{"compound": "Li(110) on top of MoSi2(101), fit 3", "method": "r2SCAN+rVV10", "work of interfacial separation [J/m2]": 2.32, "minimum distance across the interface d_min [angstrom]": 2.50, "V_CPD [eV]": -1.88}
{"compound": "Sr4As2O(101) on top of Ge2Sb2Te5(0001)", "method": "r2SCAN+rVV10", "work of interfacial separation [J/m2]": 0.607, "minimum distance across the interface d_min [angstrom]": 2.63, "potential step due to the interface dipole [eV]": -1.69}
{"compound": "Nb5Se4(110) on top of LaMg(100), fit 2", "method": "r2SCAN+rVV10", "work of interfacial separation [J/m2]": 1.68, "minimum distance across the interface d_min [angstrom]": 2.88, "V_CPD [eV]": 1.21}
{"compound": "Fmmm Rb2P3(111) on Pm-3m BaSnO3(100)", "method": "r2SCAN+rVV10", "work of interfacial separation [J/m2]": 0.757, "minimum distance across the interface d_min [angstrom]": 2.73, "potential step due to the interface dipole [eV]": -1.74}
{"compound": "P63/mmc WS2(0001) on R-3m AgScO2(0001)", "method": "r2SCAN+rVV10", "work of interfacial separation [J/m2]": 0.971, "minimum distance across the interface d_min [angstrom]": 2.34, "potential step due to the interface dipole [eV]": 0.329}
{"compound": "TiN(100) on top of TbTe(100)", "method": "r2SCAN+rVV10", "work of interfacial separation [J/m2]": 1.19, "minimum distance across the interface d_min [angstrom]": 2.39, "V_CPD [eV]": -0.472}
{"compound": "TaSb2(20-1) on top of LaMg(100)", "method": "r2SCAN+rVV10", "work of interfacial separation [J/m2]": 2.19, "minimum distance across the interface d_min [angstrom]": 3.03, "V_CPD [eV]": 2.42}
{"compound": "TiPtSn(110) on top of ZnTe(110)", "method": "r2SCAN+rVV10", "work of interfacial separation [J/m2]": 1.80, "minimum distance across the interface d_min [angstrom]": 2.61, "potential step due to the interface dipole [eV]": 0.403}